{"formula": "an O vacancy near the interface of amorphous ZrO2 on amorphous Al2O3", "case": "3.1 Å into the amorphous Al2O3 from interface 2, at a site bonded to 3 Al", "xc": "TASK", "remark": "one site in one model; the defect moves or rebonds away from this site; not converged with the cell's size; a lower structure may be missing; the same calculation in HSE06 missed its lab check", "+2/0 CTL referenced to the VBM of amorphous ZrO2 [eV]": 4.06}
{"formula": "vacant O site near the boundary between non-crystalline ZrO2 and non-crystalline SiO2", "case": "layer: amorphous SiO2, distance from interface 1: 3.1 Å, bonded atoms: 2 Si", "xc": "TASK", "remark": "one site in one model; the same calculation in HSE06 missed its lab check", "+2/0 CTL referenced to the VBM of amorphous ZrO2 [eV]": 2.51}